Within r2SCAN on HSE06 geometries, a tungsten atom occupying an indium lattice site (WIn) in indium gallium zinc oxide in P2/m (Ga and Zn ordered in rows, charge +2, spin 1/2, on the In site with 6 O at a mean 2.19 Å, about Ci symmetry, nucleus: In with 6 O at 2.13 to 2.30 Å, 3.34 Å from the atom with the most spin, mean of 2 alike) (remark: sensitive to the k-mesh) is found to have a CQ(¹¹⁵In) of 148 MHz and a N↑ − N↓ in the atom's Voronoi cell of 0.003 electrons.
Within DD-PBE0 on HSE06 geometries, a silver atom occupying an indium lattice site (AgIn) in cubic indium sesquioxide (charge -1, spin 1/2, on the In site with 6 O at a mean 2.19 Å, about C2 symmetry, nucleus: In with 6 O at 2.15 to 2.23 Å, 3.34 Å from the atom with the most spin, mean of 2 alike) is found to have a CQ(¹¹⁵In) of -101 MHz and a N↑ − N↓ in the atom's Voronoi cell of -0.002 electrons.
The indium-oxygen pair (In_Ga–O_i) in β-gallia in C2/m (charge -1, spin 1/2, on the Ga site with 6 O at a mean 2.00 Å, about C1 symmetry, nucleus: In with 7 O at 2.10 to 2.29 Å, part of the defect, 2.29 Å from the atom with the most spin) was studied in hybrid DFT (HSE06) (remark: this charge is never the stable one), where its CQ(¹¹⁵In) equals 133 MHz, its EFG asymmetry (Vxx − Vyy)/Vzz equals 0.86, its N↑ − N↓ in the atom's Voronoi cell equals -0.007 electrons, its s-orbital spin population in the atom's PAW sphere equals -0.006 electrons, its PAW-sphere p spin population of the atom equals -0.006 electrons and its atomic d spin population ρd (PAW sphere) equals 0.001 electrons.
The indium-nitrogen pair (InHf–NO) in monoclinic hafnium dioxide in P21/c (charge -1, spin 1/2, on the O site with 3 Hf at a mean 2.08 Å, about C1 symmetry, nucleus: In with 1 N at 2.11 Å and 5 O at 2.11 to 2.26 Å, part of the defect, 2.11 Å from the atom with the most spin) was studied in r2SCAN on HSE06 geometries (remark: this charge is never the stable one), where its CQ(¹¹⁵In) equals -177 MHz and its N↑ − N↓ in the atom's Voronoi cell equals -0.002 electrons.